Formula  Space group  experimental value  Method  Remark  Result
tetragonal BaRhSi3  I4mm, tetragonal  -  r2SCAN  -  interband ε2 (3 eV) 12; interband ε2 (5 eV) 8.3
hexagonal Hf6PdBi2  P-62m, hexagonal  -  r2SCAN  -  states at the Fermi level 0.52 per eV per atom
orthorhombic La3Zn3Si2  Cmcm, orthorhombic  -  r2SCAN  -  resistivity times mean free path along worst axis 54.3 ×10⁻¹⁶ Ω m²
rhombohedral Zn3Ga3Al  R-3, rhombohedral  -  r2SCAN  -  absorption of a small sphere in water (400 to 700 nm) 2.9 μm²/μm³; absorption of a small sphere in water (700 to 1350 nm) 0.81 μm²/μm³
orthorhombic VPd4Ag  Pmmm, orthorhombic  -  r2SCAN  -  states at the Fermi level per eV per atom of its element (V 3d) 1.51; states at the Fermi level per eV per atom of its element (Pd 4d) 0.36; states at the Fermi level per eV per atom of its element (Ag 4d) 0.089
Rb4Hf3S14  C2/c  -  r²SCAN+rVV10  -  distance to the next valence band 0.08 eV
monoclinic ZrF4·3H2O  P2_1/c, monoclinic  ZrF4(H2O)3 (phase not stated): formation enthalpy -2819.8 kJ/mol (298 K)  r²SCAN+rVV10  -  formation energy -2.16 eV per atom
rhombohedral Sm2H4S  R-3m, rhombohedral  -  r2SCAN  -  field gradient Vzz (S) 0.39 ×10²¹ V/m²; field gradient's asymmetry (S) 0.00; quadrupole coupling size (S) 0.651 MHz; highest NQR line (S) 0.326 MHz
FrRbAg2Te2  P-3m1  -  r²SCAN+rVV10  -  mean Bader basin volume (Fr) 43.5 Å³; mean Bader basin volume (Rb) 28.1 Å³; mean Bader basin volume (Ag) 27.7 Å³; mean Bader basin volume (Te) 43.3 Å³
monoclinic C4H14Cl2N2  P2_1/c, monoclinic  -  r²SCAN+rVV10  -  quadrupole coupling size (Cl) 3.37 MHz; highest NQR line (Cl) 1.82 MHz
K2C2O4·H2O  C2/c  -  r2SCAN  -  calculated least direct gap 4.00 eV
delta-Pd2Al3  P-3m1  -  r2SCAN  -  interband ε2 (3 eV) 8.6; interband ε2 (5 eV) 7.2
tetragonal Pt9ZnSb2  P4/mmm, tetragonal  -  r2SCAN  -  mean Bader charge (Pt) -0.33 e; mean Bader charge (Zn) 0.78 e; mean Bader charge (Sb) 1.09 e
trigonal SrCrReO6  P312, trigonal  -  r²SCAN+U  -  Curie Weiss temperature -4.0 K
La2CuFeO6  P21/c  -  r²SCAN+U  -  nearest neighbours (Fe–O) 1.97 Å; nearest neighbours (Cu–O) 1.99 Å; nearest neighbours (La–O) 2.42 Å
rhombohedral Sn3Ge2Te6  R-3m, rhombohedral  -  r²SCAN+rVV10  -  states at Fermi level with spin-orbit coupling 0.43 per eV per atom
orthorhombic TlCdCl3  Pnma, orthorhombic  -  r²SCAN+rVV10  -  bulk over shear modulus 2.43; longitudinal sound speed 2.91 km/s; transverse sound speed 1.50 km/s; mean sound speed 1.68 km/s; Debye temperature 169 K; minimum lattice thermal conductivity 0.38 W/(m K)
RbSO4F  P-1  -  r2SCAN  -  quadrupole coupling size (S) 13.1 MHz; highest NQR line (S) 6.53 MHz; field gradient Vzz (F) 47.7 ×10²¹ V/m²; field gradient's asymmetry (F) 0.03
rhombohedral LaZnGeBr  R-3m, rhombohedral  -  r²SCAN+rVV10  -  field gradient Vzz (Br) -1.32 ×10²¹ V/m²; field gradient's asymmetry (Br) 0.00; quadrupole coupling size (Br) 9.87 MHz; highest NQR line (Br) 4.94 MHz
orthorhombic Sc5Mg6Zr  Cmmm, orthorhombic  -  r2SCAN  -  plasma frequency 2.67 eV; rms Fermi velocity 2.67 ×10⁵ m/s; resistivity times mean free path 20.4 ×10⁻¹⁶ Ω m²; lowest plasma frequency 2.37 eV; highest plasma frequency 2.91 eV; resistivity times mean free path along best axis 17.7 ×10⁻¹⁶ Ω m²
ZnAt2O6  P21  -  r2SCAN  -  electrons per atom (filled shells, Zn 3d) 9.9; band centre from the valence band top (filled shells, Zn 3d) -4.15 eV; electrons per atom (filled shells, At 6p) 2.0; band centre from the valence band top (filled shells, At 6p) -5.13 eV; electrons per atom (filled shells, O 2p) 5.0; band centre from the valence band top (filled shells, O 2p) -2.48 eV
Cs2ZnTe2  Ibam  -  r²SCAN+rVV10  -  nearest neighbours (Zn–Te) 2.70 Å; nearest neighbours (Cs–Zn) 3.78 Å
hexagonal BaMg3Ag  P6_3/mmc, hexagonal  -  r2SCAN  -  states at the Fermi level 0.80 per eV per atom
trigonal BaCoO2  P3_121, trigonal  -  r²SCAN+U  -  field gradient Vzz (Ba) -4.84 ×10²¹ V/m²; field gradient's asymmetry (Ba) 0.45; quadrupole coupling size (Ba) 27.6 MHz; highest NQR line (Ba) 14.3 MHz; field gradient Vzz (Co) 4.42 ×10²¹ V/m²; field gradient's asymmetry (Co) 0.87
hexagonal Y5Ge3  P6_3/mcm, hexagonal  -  r2SCAN  -  states at the Fermi level 0.49 per eV per atom
monoclinic FeMoO4  P2_1/c, monoclinic  -  HSE06  -  calculated band gap 2.68 eV
hexagonal Ba4RhAgZn2  P-6m2, hexagonal  -  r²SCAN+rVV10  -  nearest neighbours (Ag–Zn) 2.62 Å; nearest neighbours (Rh–Zn) 2.62 Å; nearest neighbours (Ba–Rh) 3.32 Å; nearest neighbours (Ba–Zn) 3.32 Å
orthorhombic KLiZnP2O7  Pmc2_1, orthorhombic  -  r²SCAN shifted to the HSE06 gap  -  onset of direct absorption at 1 per μm 7.24 eV; calculated onset above band gap 0.90 eV; onset of direct absorption at 10 per μm 7.93 eV; direct absorption at 589 nm 0.00 per μm; efficiency of an ideal solar cell 0.5 μm thick by direct absorption 0.0 %
orthorhombic Zr3NbRu4  Pmmm, orthorhombic  -  r2SCAN  -  unscreened plasma energy of free electrons 4.44 eV; least unscreened plasma energy over polarisations 3.52 eV; lowest plasmon 11.60 eV; sunlight absorbed by an opaque piece 43 %; daylight through a 10 nm film 18 %; width of hyperbolic range 0.00 eV
orthorhombic Rb2NaI3  Immm, orthorhombic  -  r²SCAN+rVV10  -  quadrupole coupling size (Na) 1.02 MHz; highest NQR line (Na) 0.540 MHz
orthorhombic Pr2Co2Al  Immm, orthorhombic  -  r2SCAN  -  permittivity at 633 nm (ε1) -3.6; permittivity at 633 nm (ε2) 20
cubic Ba2PrOsO6  Fm-3m, cubic  -  HSE06  4f levels left out  calculated band gap 1.88 eV